Calculations on intermetallic Ca₂YCu in P4mm, tetragonal with DFT-r2SCAN (remark: metallic, and in good metals electrons carry most of the heat) yield a bulk/shear modulus ratio of 1.66, a longitudinal sound velocity of 4.23 km/s, a v_t of 2.44 km/s, an average acoustic velocity of 2.71 km/s, a Debye temperature of 258 K and a κ_ph,min of 0.52 W m-1 K-1. Calculations on Y3GeN in Cmcm with DFT-r2SCAN yield a Bader partial charge averaged over Y sites of 1.42 e, a Bader partial charge averaged over Ge sites of -2.20 e and a Bader partial charge averaged over N sites of -2.06 e. With DFT-r2SCAN, we obtain for intermetallic La₂In in Cmcm, orthorhombic an absorption cross section per unit volume of a small sphere in water from 400 to 700 nm of 16 μm²/μm³ and an absorption cross section per unit volume of a small sphere in water from 700 to 1350 nm of 4.4 μm²/μm³. Calculations on the yttrium palladium platinum boride Y₂Pd₄Pt₂B in I4/mmm, tetragonal with DFT-r2SCAN yield a color coordinate L* of 78, a CIELAB a* (+ red, − green) of -1, a yellowness (b*) of -1 and a C* value in CIELAB color space of 2. Calculations on C24H16Au2N8Pt in P-1 with r2SCAN+SOC yield a r2SCAN-calculated gap including spin-orbit effects of 1.75 eV. Calculations on the yttrium ruthenium phosphide YRuP in Pnma, orthorhombic with DFT-r2SCAN yield a wavelength of the reflectance dip of 600 nm and a reflectivity at the dip of 41 %. Calculations on Sr2Ni2Zn3 in C2/m with DFT-r2SCAN yield a Sr 4d partial density of states at the Fermi level per eV per Sr atom of 0.58, a Ni 3d partial density of states at the Fermi level per eV per Ni atom of 0.49 and a Zn 3d partial density of states at the Fermi level per eV per Zn atom of 0.011. Calculations on Fr2NaDyBr6 in Fm-3m with r2SCAN+rVV10 yield a formation energy from the elements of -2.09 eV/atom. Calculations on the cesium gold fluoride Cs₇Au₄F in C2/m, monoclinic with DFT-r2SCAN yield a total magnetic moment per atom of 0.07 Bohr magnetons per atom. Calculations on the yttrium tin telluride Y₂SnTe in P4/mmm, tetragonal with r2SCAN+rVV10 yield a color coordinate L* of 67, a CIELAB a* (+ red, − green) of 0.00, a yellowness (b*) of 0.00 and a C* value in CIELAB color space of 0.00. Calculations on the cesium cadmium tin iodide Cs₂CdSnI₆ in Fm3̄m, cubic with r2SCAN+rVV10 yield a cell volume per atom of 44.0 Å3/atom. Calculations on BaSrIrGe in R3m with r2SCAN+rVV10 yield a shear modulus of 8.8 GPa, a Young's modulus E of 23.7 GPa, a Poisson's ratio (μ) of 0.36, a calculated density of 5.90 g cm⁻³, a bulk modulus −V(∂P/∂V) of 24.3 GPa and a universal elastic anisotropy index of 8.1. With DFT-r2SCAN, we obtain for Sn-119 Mossbauer data on intermetallic Mg₂Pd₄GaSn in R3̄m, rhombohedral a tin isomer shift referenced to SnO₂ or CaSnO₃ of 1.40 mm/s, a ΔE_Q(Sn) of 0.07 mm/s, a V_zz(Sn) of -0.79 ×10²¹ V/m² and a quadrupole asymmetry parameter for tin of 0.00. With DFT-r2SCAN, we obtain for the tungsten manganese silicide W₂Mn₃Si in R3̄m, rhombohedral a fractional change in magnetic moment per fractional change in volume of 1.99 and a bulk modulus −V(∂P/∂V) of 251 GPa. Calculations on the lanthanum platinum gold phosphide La₂Pt₄AuP₃ in P4̄m2, tetragonal with DFT-r2SCAN yield an interband part of Im ε(ω) at a photon energy of 3 eV of 14 and an interband part of Im ε(ω) at a photon energy of 5 eV of 8.1. With r2SCAN+rVV10, we obtain for TlGaGeTe₃ in Cmcm, orthorhombic an intensity reflection coefficient at 450 nm of 57 %, an intensity reflection coefficient at 550 nm of 51 %, an intensity reflection coefficient at 633 nm of 50 % and an intensity reflection coefficient at 650 nm of 50 %. With r2SCAN+rVV10 shifted to the HSE06 gap, we obtain for Li2ZnGeBr6 in P1 a static refractive index n(0) of 2.00, an electronic contribution to the dielectric constant of 3.99, a real refractive index (589 nm) of 2.07, a birefringence Δn at long wavelengths of 0.047, a birefringence (λ = 589 nm) of 0.058 and a ν_d of 19. With r2SCAN+U, we obtain for the potassium neptunium fluoride KNpF₄ in Cmmm, orthorhombic an E_hull of 0.0 meV/atom and a calculated density of 5.78 g cm⁻³. With r2SCAN+rVV10, we obtain for neptunium(III) bromide in P6₃/m, hexagonal a bulk/shear modulus ratio of 1.95, a longitudinal sound velocity of 3.02 km/s, a v_t of 1.67 km/s, an average acoustic velocity of 1.86 km/s, a Debye temperature of 178 K and a κ_ph,min of 0.37 W m-1 K-1. Calculations on RbHgSiTe₃ in C2/m, monoclinic with r2SCAN+rVV10 yield a Bader partial charge averaged over Rb sites of 0.81 e, a Bader partial charge averaged over Hg sites of 0.13 e, a Bader partial charge averaged over Si sites of 0.74 e and a Bader partial charge averaged over Te sites of -0.56 e. With DFT-r2SCAN, we obtain for intermetallic Ca₈Pt₂Ga in C2/m, monoclinic (remark: elastically unstable) a stiffness matrix element C44 of 14.1 GPa, a stiffness matrix element C55 of 19.0 GPa, a stiffness matrix element C66 of -1.9 GPa, a stiffness matrix element C15 of -1.6 GPa, a stiffness matrix element C25 of 1.5 GPa and a stiffness matrix element C35 of -0.2 GPa. Calculations on intermetallic Sc₃IrAg₂ in Cmmm, orthorhombic with DFT-r2SCAN yield an interband part of Im ε(ω) at a photon energy of 3 eV of 8.6 and an interband part of Im ε(ω) at a photon energy of 5 eV of 7.9. With DFT-r2SCAN, we obtain for the calcium rhenium nitride Ca₂ReN₃ in C2/c, monoclinic a shortest Re–N distance of 1.84 Å and a shortest Ca–N distance of 2.41 Å. With DFT-r2SCAN, we obtain for the titanium aluminum nitride Ti₂AlN in R3m, rhombohedral a stiffness matrix element C11 of 340 GPa, a stiffness matrix element C12 of 72.1 GPa, a stiffness matrix element C13 of 88.0 GPa, a stiffness matrix element C33 of 319 GPa, a stiffness matrix element C44 of 130 GPa and a stiffness matrix element C14 of -9.6 GPa. With DFT-r2SCAN, we obtain for the praseodymium rhodium silicide PrRhSi₂ in Cmcm, orthorhombic a Pr 5d partial density of states at the Fermi level per eV per Pr atom of 0.60, a Rh 4d partial density of states at the Fermi level per eV per Rh atom of 0.37 and a Si 3p partial density of states at the Fermi level per eV per Si atom of 0.28. Calculations on intermetallic V₁₅Mo in Cmmm, orthorhombic with DFT-r2SCAN yield a formation energy from the elements of -0.02 eV/atom. With DFT-r2SCAN, we obtain for the platinum aluminum germanide Pt₆AlGe in P4/mmm, tetragonal a stiffness matrix element C11 of 333 GPa, a stiffness matrix element C12 of 195 GPa, a stiffness matrix element C13 of 190 GPa, a stiffness matrix element C33 of 328 GPa, a stiffness matrix element C44 of 81.3 GPa and a stiffness matrix element C66 of 91.4 GPa. With r2SCAN+U+rVV10, we obtain for the cobalt manganese oxide CoMn₂O₆ in P3̄1m, trigonal an effective valence band density of states (300 K) of 6e+20 cm⁻³, an energy separation to the next valence band of the same spin of 0.00 eV and a separation of the valence-band edges of the two spin channels of 0.13 eV. With DFT-r2SCAN, we obtain for intermetallic YCuZn in C2/m, monoclinic an interband part of Im ε(ω) at a photon energy of 3 eV of 8.0 and an interband part of Im ε(ω) at a photon energy of 5 eV of 5.8. With r2SCAN+rVV10, we obtain for CsHgSbCl₆ in P312, trigonal a number of electrons in occupied 5p states per Cs atom of 6.0, an occupied Cs 5p band centre relative to the VBM of -6.75 eV, a number of electrons in occupied 5d states per Hg atom of 10, an occupied Hg 5d band centre relative to the VBM of -5.65 eV, a number of electrons in occupied 5s states per Sb atom of 2.0 and an occupied Sb 5s band centre relative to the VBM of -6.88 eV. With DFT-r2SCAN, we obtain for intermetallic MgIn₆Ga₂ in Immm, orthorhombic an In 5s partial density of states at the Fermi level per eV per In atom of 0.091, an In 5p partial density of states at the Fermi level per eV per In atom of 0.31, a Ga 4s partial density of states at the Fermi level per eV per Ga atom of 0.067 and a Ga 4p partial density of states at the Fermi level per eV per Ga atom of 0.28. Calculations on the potassium lithium aluminum chloride KLiAl₂Cl₈ in R3̄, rhombohedral with r2SCAN+rVV10 yield a shortest Al–Cl distance of 2.14 Å, a shortest Li–Cl distance of 2.59 Å and a shortest K–Cl distance of 3.55 Å.